Calculated properties

We ran HSE06 + SOC on holes in SnCa₂O₂S₂ [#12] and found that its Seebeck coefficient at 900 K (doping 1e+18 per cm³) is 791 μV/K, its Seebeck coefficient at 900 K (doping 1e+19 per cm³) is 593 μV/K, its Seebeck coefficient at 900 K (doping 1e+20 per cm³) is 395 μV/K and its Seebeck coefficient at 900 K (doping 1e+21 per cm³) is 205 μV/K.